When GeNa (space group Fd-3m, #227) is calculated with GGA-PBEsol, the mean Fermi velocity is 6.300 10⁵ m/s.
When CoMo (space group Pm-3m) is calculated with GGA-PBE (remark: not the ground state; doubtful), the mean Fermi velocity is 3.306 10⁵ m/s.
We ran WC on S2Ti (space group P-3m1, #164) (ε_[11-20] = +2.25%, uniaxial) and found that its mean Fermi velocity is 3.300 10⁵ m/s.
We ran LDA+SOC on Sb (space group Pm-3m, #221) (at 3 GPa) and found that its mean Fermi velocity is 15.95 10⁵ m/s.
We ran PBE+rVV10L on TaN (space group P63/mmc) (remark: doubtful) and found that its mean Fermi velocity is 4.128 10⁵ m/s.
When L12 FeNi3 is calculated with SCAN (remark: doubtful), the mean Fermi velocity is 3.905 10⁵ m/s.
We ran r2SCAN+rVV10 on SiSbBr (space group P3m1) (on the lattice of SiSbI) and found that its mean Fermi velocity is 3.435 10⁵ m/s.
We ran LDA on CuNi (space group R-3m, #166) (at the lattice parameters of PdNi) and found that its mean Fermi velocity is 2.962 10⁵ m/s and its largest spin moment on one atom is 0.085 μB.
When AuMg (space group Pm-3m, #221) (at the lattice parameters of LiAu) is calculated with PW91 (remark: doubtful), the mean Fermi velocity is 13.93 10⁵ m/s.
When BrCo2N (space group P-4m2, #115) (at the lattice parameters of Co2NCl) is calculated with GGA-PBEsol, the mean Fermi velocity is 2.265 10⁵ m/s, the elastic constant C11 is 292.1 GPa, the elastic constant C12 is 97.89 GPa, the elastic constant C13 is 158.7 GPa, the elastic constant C33 is 331.6 GPa and the elastic constant C44 is -4.41 GPa.
When Be3Ga (space group P-6m2, #187) is calculated with GGA-PBEsol (remark: doubtful), the mean Fermi velocity is 11.66 10⁵ m/s.
When SiYb (space group Cmcm, #63) (ε_[100] = +1.6%, uniaxial) is calculated with r2SCAN+D3(BJ) (remark: doubtful), the mean Fermi velocity is 3.642 10⁵ m/s.
We ran GGA-PBE on AgInOSe (space group P3m1) (remark: doubtful) and found that its mean Fermi velocity is 2.760 10⁵ m/s.
We ran revPBE on Al2Cu (space group P4/mmm, #123) (remark: doubtful) and found that its mean Fermi velocity is 10.04 10⁵ m/s.
When ClCuPSc (space group R3m, #160) (at the lattice parameters of CuScAsCl) is calculated with vdW-DF, the mean Fermi velocity is 1.832 10⁵ m/s and the largest spin moment on one atom is 0.000 μB.
When NZr (space group P6_3/mmc, #194) is calculated with r²SCAN (remark: doubtful), the mean Fermi velocity is 4.651 10⁵ m/s.
We ran GGA-PBE on AlGa (space group P4/mmm, #123) (at 8 GPa) and found that its mean Fermi velocity is 15.32 10⁵ m/s.
We ran LDA on NiSc (space group Pm-3m, #221) and found that its mean Fermi velocity is 6.287 10⁵ m/s.
When ScNbMnCo (space group P4mm) is calculated with GGA-PBE, the mean Fermi velocity is 2.884 10⁵ m/s.
When CdMnO2 (space group R-3m) (+0.75% biaxial strain in the (0001) plane) is calculated with GGA-PBE (remark: not the ground state), the mean Fermi velocity is 2.342 10⁵ m/s, the largest spin moment on one atom is 4.408 μB, the energy relative to the unstrained cell is 0.777 meV/atom and the mean in-plane stress, positive in tension is 1.536 GPa.
We ran GGA-PBEsol on MnTe (space group P6_3/mmc, #194) (at 4 GPa) and found that its mean Fermi velocity is 2.794 10⁵ m/s and its largest spin moment on one atom is 3.325 μB. Measurements on MnTe (NiAs type, P63/mmc) at ambient pressure find an ordered moment of 5 μB (for Mn).
When Heusler Co2MnSb is calculated with LDA, the mean Fermi velocity is 2.521 10⁵ m/s, the shear modulus (Hill average) is 42.73 GPa, the Young's modulus (Hill average) is 119.6 GPa, the elastic constant C11 is 208.4 GPa, the elastic constant C12 is 193.8 GPa and the elastic constant C44 is 110.0 GPa.
We ran GGA-PBEsol on simple cubic Bi (space group Pm-3m, #221) (remark: doubtful) and found that its mean Fermi velocity is 16.13 10⁵ m/s.
When L12 Ni3Ge (space group Pm-3m) (at 6 GPa) is calculated with GGA-PBEsol, the mean Fermi velocity is 1.655 10⁵ m/s.